Calculated properties

At the r²SCAN+rVV10 on rev-vdW-DF2 geometries level, an ordered monolayer of the phosphonic acid C8H19O3P (R-PO(OH)2 → RPO3* + H2, R = octyl) on bare Cu(111) (5.21 molecules per nm², 2 per cell) (remark: this kind of calculation missed its lab check; such changes were mostly too negative; includes a rearrangement of the surface) shows a work function change upon coating of -0.57 eV.
At the rev-vdW-DF2 level, an ordered monolayer of the aminosilane C14H16F17NSi (O-H* + R-SiMe2(NMe2) → O-SiMe2R* + HNMe2, R = 1H,1H,2H,2H-perfluorodecyl) on hydroxylated α-Al2O3(0001) (15.3 bridging OH/nm²) (coverage 3.41 molecules nm⁻², 2 per surface cell) (remark: this kind of calculation missed its lab check; such changes were mostly too negative) shows a work function shift ΔΦ on coating (vacuum-level step, excluding band bending) of 2.33 eV.